{"formula": "rhombohedral AgSn₃", "sg": "R3̄c, rhombohedral", "xc": "a learned potential, harmonic, on a structure that the potential relaxed and DFT didn't", "lowest optical phonon at Γ (negative if imaginary) by a learned potential [cm⁻¹]": -20, "highest phonon at Γ without the LO shift by a learned potential [cm⁻¹]": 125, "lowest phonon among the waves that double the cell (negative if imaginary) by a learned potential [cm⁻¹]": -19, "most imaginary phonon (negative, or 0 if there is none) by a learned potential [cm⁻¹]": -20, "top of the phonon spectrum by a learned potential [cm⁻¹]": 126}
{"formula": "Na5AgAl2F12", "sg": "R3", "xc": "a learned potential, harmonic, on a structure that the potential relaxed and DFT didn't", "lowest optical phonon at Γ (negative if imaginary) by a learned potential [cm⁻¹]": 57, "highest phonon at Γ without the LO shift by a learned potential [cm⁻¹]": 682, "lowest phonon among the waves that double the cell (negative if imaginary) by a learned potential [cm⁻¹]": 41, "most imaginary phonon (negative, or 0 if there is none) by a learned potential [cm⁻¹]": 0, "top of the phonon spectrum by a learned potential [cm⁻¹]": 687, "mean phonon frequency by a learned potential [cm⁻¹]": 283}